First-principles data

Formula, Space group, Functional, Result
triclinic VTa2F12, "P-1, no. 2", r2SCAN+U+rVV10, m_h* (∥ layers) 23 m_0; valence-band density-of-states effective mass 15 m_0; effective density of states in the valence band at room temperature 1.5e+21 cm⁻³; splitting between the top valence band and the next same-spin band 0.00 eV
monoclinic CrHBr4, "C2/c, no. 15", r2SCAN+U+rVV10, m_h* (∥ layers) 3.2 m_0; valence-band density-of-states effective mass 4.6 m_0; effective density of states in the valence band at room temperature 2.5e+20 cm⁻³; splitting between the top valence band and the next same-spin band 0.00 eV; energy separation between the spin-up and spin-down valence-band maxima 0.20 eV
monoclinic In4Mn4Se5S5, "Cm, no. 8", r2SCAN+rVV10, m_h* (∥ layers) 0.78 m_0; valence-band density-of-states effective mass 1.3 m_0; effective density of states in the valence band at room temperature 3.7e+19 cm⁻³; splitting between the top valence band and the next same-spin band 0.04 eV; energy separation between the spin-up and spin-down valence-band maxima 0.29 eV
francisite-type BiCu3O8Se2Br, -, r2SCAN+rVV10, m_h* (∥ layers) 1.7 m_0; valence-band density-of-states effective mass 1.9 m_0; effective density of states in the valence band at room temperature 6.6e+19 cm⁻³; splitting between the top valence band and the next same-spin band 0.00 eV; energy separation between the spin-up and spin-down valence-band maxima 0.10 eV
monoclinic VI2Br, "C2/m, no. 12", r2SCAN+U+rVV10, m_h* (∥ layers) 1.0 m_0; valence-band density-of-states effective mass 1.1 m_0; effective density of states in the valence band at room temperature 3.1e+19 cm⁻³; splitting between the top valence band and the next same-spin band 0.27 eV; energy separation between the spin-up and spin-down valence-band maxima 0.25 eV
monoclinic V3Cl8, "C2/m, no. 12", r2SCAN+U+rVV10, m_h* (∥ layers) 8.3 m_0; valence-band density-of-states effective mass 12 m_0; effective density of states in the valence band at room temperature 1e+21 cm⁻³; splitting between the top valence band and the next same-spin band 0.35 eV; energy separation between the spin-up and spin-down valence-band maxima 2.03 eV
CuV2F12, P-1, r2SCAN+rVV10, m_h* (∥ layers) 24 m_0; valence-band density-of-states effective mass 13 m_0; effective density of states in the valence band at room temperature 1.2e+21 cm⁻³; splitting between the top valence band and the next same-spin band 0.86 eV; energy separation between the spin-up and spin-down valence-band maxima 0.83 eV
monoclinic Mn5MgCl12, "C2/m, no. 12", r2SCAN+U+rVV10, m_h* (∥ layers) 2.0 m_0; valence-band density-of-states effective mass 3.8 m_0; effective density of states in the valence band at room temperature 1.8e+20 cm⁻³; splitting between the top valence band and the next same-spin band 0.00 eV; energy separation between the spin-up and spin-down valence-band maxima 0.12 eV